| formula | space group | method | remark | ΔE relative to P63/mmc [meV per atom] |
|---|---|---|---|---|
| NbN | P63mc | GGA-PBE | doubtful: it includes the strain energy of another functional's geometry | 359.8 |